{"formula": "NiAs-type SnCu", "sg": "P63/mmc", "case": "(10-10) surface, 7.3 Å film", "xc": "LDA", "work function Φ [eV]": 4.33}
{"formula": "HfTi₂N₃ (hafnium titanium nitride)", "sg": "#164", "case": "(10-10) face, 10.6 Å thin film", "xc": "PBEsol", "work function Φ [eV]": 4.09}
{"formula": "Fe₂O₃ (iron oxide)", "sg": "#167", "case": "(0001) face, 6.6 Å thin film", "xc": "PBEsol", "work function Φ [eV]": 4.05, "experiment": "Fe2O3 (α, R-3c): work function 4.5 eV (single crystal, (0001) face, ion-bombarded surface)"}
{"formula": "B2 CoFe", "sg": "Pm-3m", "case": "(110) surface, 4.0 Å film", "xc": "r²SCAN", "work function Φ [eV]": 4.73}